Simulation summary

With RPBE on rescaled r2SCAN geometries, we obtain for cleavage through a sheet of interstitial H in the (110) plane of Nb (space group Im-3m) (3.24 H per nm² or 1 per 4 primitive cells of the plane, neutral cell, cut between atomic planes 2.34 Å apart) (remark: not checked against measurements) a change in the work of rigid separation from the pure host value, per hydrogen atom of -0.20 eV, an ideal cleavage strength (rigid separation, estimated at the opening where the r2SCAN stress peaks) of 24.6 GPa and a relative change in peak traction compared with the pure crystal, estimated at the r2SCAN peak opening of 7.6 %.
Calculations on brittle cleavage on a (111) plane containing an interstitial hydrogen layer in cubic Rh (space group Fm$\bar{3}$m) (15.99 H atoms/nm² (1 per primitive in-plane cell), charge-neutral supercell, cleaved between atomic layers 2.19 Å apart) with r2SCAN+rVV10 on r2SCAN geometries (remark: not checked against measurements) yield a change in the work of rigid separation from the pure host value, per hydrogen atom of -0.60 eV, an ideal cleavage strength (rigid separation, estimated at the opening where the r2SCAN stress peaks) of 27.6 GPa and a relative change in peak traction compared with the pure crystal, estimated at the r2SCAN peak opening of -25.3 %.